First-principles data

Q: What does SCAN give for HfZrWN$_3$ (P3m1, No. 156) (remark: doubtful: it includes the strain energy of another functional's geometry)?
A: The formation energy is -1.23 eV per atom.

Task: estimate the GGA-PBE result for Al$_2$InGaO$_6$ (P$\bar{6}$m2, No. 187) (remark: doubtful: it includes the strain energy of another functional's geometry).
Answer: formation energy -1.99 eV per atom

Q: What does GGA-PBE give for YScAlN$_3$ (Amm2, No. 38) (remark: doubtful: it includes the strain energy of another functional's geometry)?
A: The formation energy is -1.36 eV per atom.

Q: What does r²SCAN give for TiRu$_3$Al$_6$ (Amm2, No. 38)?
A: The formation energy is -0.61 eV per atom.

Q: What does TPSS give for MoPdGe (P4/nmm) (remark: doubtful: it includes the strain energy of another functional's geometry)?
A: The formation energy is -0.11 eV per atom.

Task: estimate the r²SCAN result for ZrFe$_6$Ge$_6$ (P6/mmm, No. 191) (FM ordering) (remark: doubtful).
Answer: formation energy -0.20 eV per atom

Q: What does r²SCAN give for Mg4CdSe5 (R3m)?
A: The formation energy is -1.32 eV per atom.

Task: estimate the r²SCAN result for ReMoO6 (P21/m) (remark: doubtful: it includes the strain energy of another functional's geometry).
Answer: formation energy -1.80 eV per atom

Task: estimate the PBE+D3(BJ) result for RbK5Cl6 (C2/m).
Answer: formation energy -2.29 eV per atom

Q: What does LDA give for Co$_2$NiSi$_6$ (Immm, No. 71)?
A: The formation energy is -0.59 eV per atom.

Task: estimate the GGA-PBEsol result for VSi2 (I4/mmm).
Answer: formation energy -0.51 eV per atom
As measured, VSi2 (P6222) has a formation enthalpy of -30 kcal/mol (298 K).

Q: What does r²SCAN give for Zn$_6$SnGe (Pmm2, No. 25)?
A: The formation energy is 0.20 eV per atom.